Computed values

Zr4AgAuC2 (Amm2) by DFT (r2SCAN) -> formation enthalpy -0.7 eV/atom
CsGdTe3O8 (R-3) by DFT (r2SCAN) -> formation enthalpy -1.8 eV/atom
RbCaIBr2 (P4mm) by r2SCAN+rVV10 -> formation enthalpy -2.0 eV/atom
Ta6MnGa2 (P-62m) by DFT (r2SCAN) -> formation enthalpy -0.2 eV/atom
Na3Mn2CrS6 (C2/m) by DFT (r2SCAN) -> formation enthalpy -1.2 eV/atom
CaYAl3O7 (P21) by DFT (r2SCAN) -> formation enthalpy -3.4 eV/atom
Ti6InSn (Pm-3) by DFT (r2SCAN) -> formation enthalpy -0.3 eV/atom
Zr4Pd7Ga6 (Im-3m) by DFT (r2SCAN) -> formation enthalpy -0.7 eV/atom
ZnBeSe2 (P3m1) by DFT (r2SCAN) -> formation enthalpy -0.8 eV/atom
FeCoIr6 (P4/mmm) by DFT (r2SCAN) -> formation enthalpy 0.0 eV/atom
Cs4TlPu3O12 (I4/mmm) by r2SCAN+U -> formation enthalpy -2.3 eV/atom
La10Ga3As3 (P-62m) by DFT (r2SCAN) -> formation enthalpy -0.9 eV/atom
Ba5Ga2Sn5 (C2/m) by DFT (r2SCAN) -> formation enthalpy -0.7 eV/atom
La3SbI3 (I4132) by r2SCAN+rVV10 -> formation enthalpy -1.5 eV/atom
SrMnGe2S6 (C2/c) by r2SCAN+rVV10 -> formation enthalpy -0.9 eV/atom
SrZnTi2O6 (C2/c) by DFT (r2SCAN) -> formation enthalpy -3.0 eV/atom
La2RhP (Amm2) by DFT (r2SCAN) -> formation enthalpy -1.2 eV/atom
Ce3Ni6Si2 (Im-3m) by DFT (r2SCAN) -> formation enthalpy -0.6 eV/atom
Sc4Rh2PdAg (R-3m) by DFT (r2SCAN) -> formation enthalpy -0.8 eV/atom
S2O6I2F2 (P212121) by r2SCAN+rVV10 -> formation enthalpy -1.2 eV/atom
Er2Mo3Si4 (P21/c) by DFT (r2SCAN) -> formation enthalpy -0.7 eV/atom
Y2Ru4Ge3P (P4mm) by DFT (r2SCAN) -> formation enthalpy -0.8 eV/atom
PtAu2Sn2Sb2 (C2/m) by DFT (r2SCAN) -> formation enthalpy -0.2 eV/atom
Pd12Au3Al (P4/mmm) by DFT (r2SCAN) -> formation enthalpy -0.2 eV/atom